Simulation summary

With PBE, we obtain for RuCo in Pm3̄m, #221 (remark: doubtful: the cell is unstable against strain in DFT) a stiffness matrix element C11 of 170.8 GPa, a stiffness matrix element C12 of 280.0 GPa and a stiffness matrix element C44 of 167.1 GPa.
With PBE, we obtain for WS₃ in P4/nmm, #129 (remark: doubtful) a stiffness matrix element C11 of 86.40 GPa, a stiffness matrix element C12 of 40.85 GPa, a stiffness matrix element C13 of 1.20 GPa, a stiffness matrix element C33 of 2.89 GPa and a stiffness matrix element C44 of -0.33 GPa.
Calculations on Y₃O₄Cl in P4/mmm, #123 with MACE-MPA-0 (machine-learned potential) yield a stiffness matrix element C11 of 184.4 GPa, a stiffness matrix element C12 of 57.83 GPa, a stiffness matrix element C13 of 15.83 GPa, a stiffness matrix element C33 of 66.48 GPa and a stiffness matrix element C44 of -22.93 GPa.
Calculations on cuprite-structure Ag₂O with r2SCAN+rVV10 yield a stiffness matrix element C11 of 88.17 GPa, a stiffness matrix element C12 of 88.91 GPa and a stiffness matrix element C44 of -2.55 GPa.